Q: What does r²SCAN + spin-orbit coupling give for n-type carriers in cubic HfMg2O4 (Fd-3m)?
A: The maximum S²σ/τ at room temperature is 2.6 ×10¹⁰ W/(m K² s), the maximum S²σ/τ at 600 K is 7.2 ×10¹⁰ W/(m K² s) and the maximum S²σ/τ at 900 K is 13 ×10¹⁰ W/(m K² s).